Computed values

With r2SCAN+U, we obtain for AgMnRhCl6 in P-31c an electron density of states mass of 7.4 m_e, an effective density of conduction states at 300 K of 5e+20 per cm³, a distance to the next conduction band of its spin of 0.01 eV, a hole mass of 2.6 m_e, a hole density of states mass of 4.2 m_e and an effective density of valence states at 300 K of 2.2e+20 per cm³.

Calculations on orthorhombic Au3Sr3Ge2 in #63 with r²SCAN yield a reflectance (450 nm) of 45 %, a reflectance (550 nm) of 54 %, a reflectance (633 nm) of 53 % and a reflectance (650 nm) of 53 %.

Calculations on CaAl3Si in I4mm with r²SCAN yield a formation energy of -0.2 eV per atom.

With r²SCAN, we obtain for monoclinic Sc4CNS2 in #10 a resistivity times mean free path along worst axis of 23.0 ×10⁻¹⁶ Ω m².

With r2SCAN+rVV10 shifted to the HSE06 gap, we obtain for Ag3NbSe2S2 in Cmm2 a refractive index at long wavelengths of 2.43, an electronic permittivity of 5.91, a refractive index at 589 nm of 2.66, a birefringence at long wavelengths of 0.018, a birefringence at 589 nm of 0.037 and an onset of direct absorption at 1 per μm of 2.72 eV.

Calculations on hexagonal In3PtCa2 in #194 with r²SCAN yield a nearest neighbours (Pt–In) of 2.85 Å and a nearest neighbours (Ca–In) of 3.29 Å.

With r2SCAN+rVV10, we obtain for tetragonal TlRb3I4 in #139 a distance to the next valence band of 0.70 eV.

With r²SCAN, we obtain for ScRuIrSi2 in I-4m2 an interband ε2 (3 eV) of 12 and an interband ε2 (5 eV) of 8.9.

Calculations on rhombohedral V8NbTi3 in #160 with r²SCAN yield a mean Bader basin volume (Ti) of 12.0 Å³, a mean Bader basin volume (Nb) of 18.4 Å³ and a mean Bader basin volume (V) of 15.6 Å³.

Calculations on cubic Al5Bi3S12 in #230 with r²SCAN yield an electron density of states mass of 2.8 m_e, an effective density of conduction states at 300 K of 1.2e+20 per cm³, a distance to the next conduction band of 0.00 eV, a hole mass of 3.3 m_e, a hole density of states mass of 8.5 m_e and an effective density of valence states at 300 K of 6.2e+20 per cm³.

With r²SCAN, we obtain for TiAl2 in Cmmm a mean interband ε2 from 800 to 2500 nm of 36.

With r²SCAN, we obtain for orthorhombic In4CuBa in #63 a mean Bader basin volume (Ba) of 26.9 Å³, a mean Bader basin volume (Cu) of 18.0 Å³ and a mean Bader basin volume (In) of 27.3 Å³.